Simulation summary

HSE06 ΔSCF on r²SCAN+rVV10 geometries predicts that a Hf atom (bonded to 4 Cl, and to 2 F of the surface) of intact adsorbed HfCl4 on HfO2 (amorphous, 6.7 surface F per nm²) (0.84 nm⁻² coverage) (remark: its lab check passed, but had no case like this; one small patch, and a learned potential made the glass; the surface is metastable, as it has a lower form; its calibration, in a metal, may not carry over; a bond of the surface opens; less sure for a transition metal in a compound) has a binding energy E_b of the hafnium 4f7/2 level with respect to the vacuum level of the surface without adsorbates (calibrated to one measured line) of 22.93 eV.